First-principles data

formula, method, remark, out-of-plane high-frequency dielectric constant of the film
orthorhombic LaYO₃(100) grown on hexagonal WC(10-10), r2SCAN+rVV10, this method missed its lab check, 4.32
orthorhombic YScO₃(100) grown on cubic NiSi₂(110), r2SCAN+rVV10, this method missed its lab check, 4.43
cubic HfO₂(110) (distorted by relaxation) grown on tetragonal WSi₂(101), r2SCAN+rVV10, this method missed its lab check, 4.91
R-3m YOF(0001) on Fm-3m Ni(111), r2SCAN+rVV10, this method missed its lab check, 3.11
tetragonal MgF₂(100) grown on hexagonal Co(10-11), r2SCAN+rVV10, this method missed its lab check, 1.96
cubic SrF₂(111) grown on cubic Rh(111), r2SCAN+rVV10, this method missed its lab check, 2.18
monoclinic HfZrO₄(001) grown on cubic Fe(110), r2SCAN+rVV10, this method missed its lab check, 4.79
Fm-3m HfO2(111) on monolayer WS2, r2SCAN+rVV10, this method missed its lab check, 4.92
cubic La₂O₃(110) grown on W(110) (Im-3m), r2SCAN+rVV10, carriers leaked into the film; this method missed its lab check, 4.07
"monoclinic Y₂SiO₅(20-1) grown on phosphorene, which rearranged", r2SCAN+rVV10, this method missed its lab check, 3.34
"rhombohedral LaAlO₃(01-12) grown on tetragonal TiAl(001), which rearranged", r2SCAN+rVV10, carriers leaked into the film; this method missed its lab check, 4.44
monoclinic La₂SiO₅(010) grown on W(100) (Im-3m), r2SCAN+rVV10, this method missed its lab check, 3.66